First-principles data

compound & symmetry & functional & shear modulus [GPa] & Young's modulus [GPa] & Poisson ratio & density [g/cm³] & hydrostatic bulk modulus [GPa] & universal anisotropy index \\
\hline
zinc scandium indium telluride (ZnScInTe$_{3}$) & Cmcm & r2SCAN+rVV10 & 14.6 & 37.8 & 0.29 & 5.86 & 29.2 & 5.6 \\